Calculated properties

Crystal & Space group & Method & Result \\
\hline
TiAu$_{4}$Zn & C2/m & r2SCAN meta-GGA & volume 16.6 Å³/atom \\
UBi2Na3Te6 & C2/m & r²SCAN+rVV10 & electron mass (at 4° from a) 0.51 m_e; electron mass (along b) 0.54 m_e; electron mass (at 4° from the normal to the ab plane) 2.2 m_e \\
Hf$_{2}$GeN & P6$_{3}$/mmc & r2SCAN meta-GGA & absorption of a small sphere in water (400 to 700 nm) 15 μm²/μm³; absorption of a small sphere in water (700 to 1350 nm) 5.3 μm²/μm³ \\
MnAgTl2Br6 & C2/m & r²SCAN+U+rVV10 & plasma frequency 1.62 eV; rms Fermi velocity 4.52 ×10⁵ m/s; resistivity times mean free path 92.8 ×10⁻¹⁶ Ω m²; lowest plasma frequency 1.38 eV; highest plasma frequency 1.78 eV; resistivity times mean free path along best axis 78.9 ×10⁻¹⁶ Ω m² \\
BaLa$_{2}$In$_{2}$S$_{7}$ & Pbam & r2SCAN meta-GGA & band centre from the valence band top (filled shells, In 5s) -6.17 eV; electrons per atom (filled shells, In 5p) 1.6; electrons per atom (filled shells, S 3p) 4.8; band centre from the valence band top (filled shells, S 3p) -1.87 eV \\
V4AuC3 & P63/mmc & r2SCAN meta-GGA & volume 10.6 Å³/atom \\
C$_{7}$H$_{7}$N$_{3}$O$_{2}$S & P$\bar{1}$ & HSE06 hybrid DFT & theoretical least direct gap 2.63 eV; theoretical band gap with spin-orbit coupling 2.60 eV \\
Y12Co5In & Immm & r2SCAN meta-GGA & electrons per atom (filled shells, In 5p) 2.7; band centre from the Fermi level (filled shells, In 5p) -1.45 eV \\